[scalar-relativistic r²SCAN] an isolated pair of neutral Na and Nb atoms, lowest electronic state found, positive if the Nb end is positive: electric dipole moment μ(r = 1.1 Å) = -0.61 D, electric dipole moment μ(r = 1.2 Å) = -0.35 D, electric dipole moment μ(r = 1.3 Å) = -0.18 D, electric dipole moment μ(r = 1.4 Å) = -0.07 D, electric dipole moment μ(r = 1.5 Å) = -0.01 D, electric dipole moment μ(r = 1.6 Å) = 0.01 D
[scalar-relativistic r²SCAN] isolated neutral Y–Mo atom pair, lowest state identified, negative values mean the molybdenum end is negative: electric dipole moment μ(r = 0.7 Å) = 0.02 D, electric dipole moment μ(r = 0.8 Å) = -0.33 D, electric dipole moment μ(r = 0.9 Å) = -0.20 D, electric dipole moment μ(r = 1 Å) = 0.08 D, electric dipole moment μ(r = 1.1 Å) = 0.18 D, electric dipole moment μ(r = 1.2 Å) = 0.11 D
[scalar-relativistic r²SCAN] isolated neutral Ru–Pt atom pair, lowest state identified, negative values mean the platinum end is negative: electric dipole moment μ(r = 1.5 Å) = 0.27 D, electric dipole moment μ(r = 1.6 Å) = 0.43 D, electric dipole moment μ(r = 1.8 Å) = -0.76 D, electric dipole moment μ(r = 2 Å) = -1.71 D, electric dipole moment μ(r = 2.2 Å) = -2.45 D
[scalar-relativistic r²SCAN] isolated neutral K–Tl atom pair, lowest state identified, negative values mean the thallium end is negative: electric dipole moment μ(r = 1.3 Å) = -5.75 D, electric dipole moment μ(r = 1.4 Å) = -6.28 D, electric dipole moment μ(r = 1.5 Å) = -6.61 D, electric dipole moment μ(r = 1.6 Å) = -6.79 D, electric dipole moment μ(r = 1.8 Å) = -6.90 D, electric dipole moment μ(r = 2 Å) = -6.92 D
[PBE0-D3(BJ)] gaseous ZrCl4(NHMe2): total dipole moment = 5.75 D, energy of the highest occupied molecular orbital = -8.75 eV, computed H-L gap = 6.49 eV, ZPE = 265.3 kJ mol⁻¹, standard absolute molar entropy, 298 K = 475 J/(mol K), harmonic frequency of the strongest IR band = 399 cm-1
[scalar-relativistic r²SCAN] an isolated pair of neutral Al and Tc atoms, lowest electronic state found, positive if the Tc end is positive: electric dipole moment μ(r = 1.8 Å) = 0.28 D, electric dipole moment μ(r = 2 Å) = 0.44 D, electric dipole moment μ(r = 2.2 Å) = 0.55 D
[ωB97X-D3(BJ)] gaseous Si(CH3)2(N(CH3)2)(OSi(OH)(OSiH3)2): magnitude of the dipole moment = 1.39 D
[ωB97M-V without VV10//ωB97X-D3(BJ)] gaseous Ru(Me-amd)2(CO)2, name: dicarbonylbis(N,N'-dimethylacetamidinato)ruthenium: permanent electric dipole moment = 4.23 D
[ωB97M-V without VV10//ωB97X-D3(BJ)] gaseous NbBr5, name: niobium pentabromide: permanent electric dipole moment = 0.01 D
[scalar-relativistic r²SCAN] isolated neutral Be–Mo atom pair, lowest state identified, negative values mean the molybdenum end is negative: electric dipole moment μ(r = 0.8 Å) = 3.55 D, electric dipole moment μ(r = 0.9 Å) = 3.61 D, electric dipole moment μ(r = 1 Å) = 3.62 D, electric dipole moment μ(r = 1.1 Å) = 3.62 D, electric dipole moment μ(r = 1.2 Å) = 3.62 D, electric dipole moment μ(r = 1.3 Å) = 1.83 D
[ωB97X-D3(BJ)] gaseous AlH2(EtCp): magnitude of the dipole moment = 2.02 D
[ωB97M-V without VV10//ωB97X-D3(BJ)] gaseous MoF6, name: molybdenum hexafluoride: permanent electric dipole moment = 0.00 D
[ωB97X-D3(BJ)] gaseous Al(OOSi(OSiH3)3)(CH3)2: magnitude of the dipole moment = 3.21 D
[ωB97X-D3(BJ)] gaseous NH3: magnitude of the dipole moment = 1.70 D
[PBE0-D3(BJ)] gaseous Al(CH3CH(CH3)O)(C2H5)2: dipole moment (magnitude) = 0.95 D, HOMO level = -6.96 eV, computed H-L gap = 6.54 eV, zero-point energy = 597.1 kJ mol⁻¹, S⦵ at 298 K = 491 J/(mol K)
[ωB97X-D3(BJ)] gaseous RhH2(EtCp): magnitude of the dipole moment = 2.36 D
[scalar-relativistic r²SCAN] isolated neutral Tc–Ba atom pair, lowest state identified, negative values mean the barium end is negative: electric dipole moment μ(r = 0.35 Å) = -4.61 D, electric dipole moment μ(r = 0.4 Å) = -4.30 D, electric dipole moment μ(r = 0.45 Å) = -4.12 D, electric dipole moment μ(r = 0.5 Å) = -3.02 D, electric dipole moment μ(r = 0.6 Å) = -0.22 D, electric dipole moment μ(r = 0.7 Å) = 0.36 D
[ωB97M-V without VV10//ωB97X-D3(BJ)] gaseous Mg(NH2), name: amidomagnesium: permanent electric dipole moment = 1.25 D
[ωB97M-V without VV10//ωB97X-D3(BJ)] gaseous BMe(NMe3), name: methyl(trimethylamine)boron: permanent electric dipole moment = 5.76 D
[scalar-relativistic r²SCAN] isolated neutral C–Mg atom pair, lowest state identified, negative values mean the magnesium end is negative: electric dipole moment μ(r = 0.07 Å) = -0.66 D, electric dipole moment μ(r = 0.1 Å) = -1.05 D, electric dipole moment μ(r = 0.125 Å) = -1.30 D, electric dipole moment μ(r = 0.15 Å) = -1.48 D, electric dipole moment μ(r = 0.2 Å) = -1.54 D, electric dipole moment μ(r = 0.25 Å) = -2.75 D
[PBE0-D3(BJ)] gaseous ZrCl3Br: total dipole moment = 0.15 D, energy of the highest occupied molecular orbital = -9.21 eV, computed H-L gap = 6.48 eV, ZPE = 12.0 kJ mol⁻¹, standard absolute molar entropy, 298 K = 384 J/(mol K), harmonic frequency of the strongest IR band = 426 cm-1
[scalar-relativistic r²SCAN] an isolated pair of neutral Al and Te atoms, lowest electronic state found, positive if the Te end is positive: electric dipole moment μ(r = 0.5 Å) = -0.33 D, electric dipole moment μ(r = 0.6 Å) = 2.66 D, electric dipole moment μ(r = 0.7 Å) = 2.32 D, electric dipole moment μ(r = 0.8 Å) = 2.65 D, electric dipole moment μ(r = 0.9 Å) = 2.10 D, electric dipole moment μ(r = 1 Å) = 1.62 D
[scalar-relativistic r²SCAN] isolated neutral Ga–Zr atom pair, lowest state identified, negative values mean the zirconium end is negative: electric dipole moment μ(r = 0.7 Å) = 4.51 D, electric dipole moment μ(r = 0.8 Å) = 4.91 D, electric dipole moment μ(r = 0.9 Å) = 5.17 D, electric dipole moment μ(r = 1 Å) = 5.22 D, electric dipole moment μ(r = 1.1 Å) = 5.83 D, electric dipole moment μ(r = 1.2 Å) = 5.69 D
[PBE0-D3(BJ)] gaseous AuCl(PH3): total dipole moment = 7.23 D, energy of the highest occupied molecular orbital = -7.49 eV, computed H-L gap = 6.47 eV, ZPE = 76.0 kJ mol⁻¹, standard absolute molar entropy, 298 K = 315 J/(mol K), harmonic frequency of the strongest IR band = 1019 cm-1
[scalar-relativistic r²SCAN] isolated neutral Na–Rb atom pair, lowest state identified, negative values mean the rubidium end is negative: electric dipole moment μ(r = 0.2 Å) = -0.17 D, electric dipole moment μ(r = 0.25 Å) = 0.13 D, electric dipole moment μ(r = 0.3 Å) = 2.35 D, electric dipole moment μ(r = 0.35 Å) = 2.80 D, electric dipole moment μ(r = 0.4 Å) = 3.18 D, electric dipole moment μ(r = 0.45 Å) = 3.39 D
[PBE0-D3(BJ)] gaseous Ti(MeCp)Et3: total dipole moment = 0.91 D, energy of the highest occupied molecular orbital = -6.67 eV, computed H-L gap = 5.57 eV, ZPE = 796.1 kJ mol⁻¹, standard absolute molar entropy, 298 K = 564 J/(mol K), harmonic frequency of the strongest IR band = 3021 cm-1
[scalar-relativistic r²SCAN] isolated neutral Cl–Hf atom pair, lowest state identified, negative values mean the hafnium end is negative: electric dipole moment μ(r = 0.7 Å) = -1.10 D, electric dipole moment μ(r = 0.8 Å) = -0.43 D, electric dipole moment μ(r = 0.9 Å) = 0.44 D, electric dipole moment μ(r = 1 Å) = 0.38 D, electric dipole moment μ(r = 1.1 Å) = -1.62 D, electric dipole moment μ(r = 1.2 Å) = -1.01 D
[ωB97X-D3(BJ)] gaseous IrH(EtCp)I: magnitude of the dipole moment = 5.84 D
[scalar-relativistic r²SCAN] an isolated pair of neutral Na and Tc atoms, lowest electronic state found, positive if the Tc end is positive: electric dipole moment μ(r = 1.1 Å) = -1.73 D, electric dipole moment μ(r = 1.2 Å) = -1.73 D, electric dipole moment μ(r = 1.3 Å) = -1.96 D, electric dipole moment μ(r = 1.4 Å) = -1.83 D, electric dipole moment μ(r = 1.5 Å) = -1.72 D, electric dipole moment μ(r = 1.6 Å) = -1.69 D
[ωB97X-D3(BJ)] gaseous Ti(SiH3)Cl3: magnitude of the dipole moment = 0.35 D
[ωB97M-V without VV10//ωB97X-D3(BJ)] gaseous PtI2, name: platinum diiodide: permanent electric dipole moment = 0.00 D
[scalar-relativistic r²SCAN] an isolated pair of neutral Se and Pd atoms, lowest electronic state found, positive if the Pd end is positive: electric dipole moment μ(r = 1.4 Å) = 0.72 D, electric dipole moment μ(r = 1.5 Å) = 1.06 D, electric dipole moment μ(r = 1.6 Å) = 1.32 D, electric dipole moment μ(r = 1.8 Å) = 1.72 D, electric dipole moment μ(r = 2 Å) = 2.03 D